First-principles data

cubic ZnIrSc2 (Fm-3m)
functional: GGA-PBEsol
volume: 16.9 Å3/atom

tetragonal lead titanate
functional: r²SCAN
max. k_t²: 50.2 %
maximum longitudinal piezoelectric strain coefficient: 105.3 pC/N
maximum longitudinal piezoelectric stress coefficient: 3.67 C/m2
largest thin-film transverse piezoelectric coefficient e31,f: 2.62 C/m2
maximum longitudinal piezoelectric voltage coefficient: 282.7 mV m/N
maximum energy harvesting figure of merit e31,f²/ε: 18.6 GPa

rhombohedral CaTiO3 (calcium titanate) (R-3)
functional: HSE
computed smallest valence-to-conduction band separation at the same k-point: 5.43 eV
measured: CaTiO3 (orthorhombic perovskite, Pnma): smallest direct gap = 3.5 eV (Gamma-Gamma, approximate)

NbReTe (F-43m)
functional: r²SCAN
volume: 20.2 Å3/atom